DFT results

low-density a-InGaZnO4 (ρ = 5.53 g/cm³), metal atom (of those within 4 Å) whose 1s level changes most at an O vacancy (charge +2) | r²SCAN ΔSCF (remark: not checked against measurements; a learned potential made the glass; without the cell's charged background, about 0.2 eV higher per unit of positive charge; some sites include a lasting rearrangement of the glass) | mean Ga 2p core-level binding-energy shift over 10 Ga sites (relative to the Ga mean in the defect-free film): 0.53 eV | minimum Ga 2p core-level binding-energy shift over 10 Ga sites (relative to the Ga mean in the defect-free film): 0.06 eV | Ga 2p binding energy minus its mean over Ga atoms in the defect-free film, highest of 10 sites where the atom in question is Ga: 0.99 eV | mean In 3d core-level binding-energy shift over 14 In sites (relative to the In mean in the defect-free film): 0.50 eV | minimum In 3d core-level binding-energy shift over 14 In sites (relative to the In mean in the defect-free film): 0.12 eV | In 3d binding energy minus its mean over In atoms in the defect-free film, highest of 14 sites where the atom in question is In: 0.85 eV
indium gallium oxide (amorphous, 1 In per 5 Ga), Ga atom (with a share of the trapped electrons; neighbours O at 1.84, 1.89 and 2.03 Å; nearest metal Ga at 2.57 Å; 1.54 Å from the defect) at an O vacancy (charge 0; the missing O was bonded to 3 Ga; nearest metals Ga at 1.4 Å, Ga at 1.5 Å, Ga at 2.3 Å, Ga at 2.7 Å and Ga at 3.4 Å) | LAK ΔSCF on r²SCAN geometries (remark: not checked against measurements; a learned potential made the glass; includes a lasting rearrangement of the glass) | Ga 2p chemical shift in binding energy, referenced to the average of all Ga sites in the defect-free film: -0.15 eV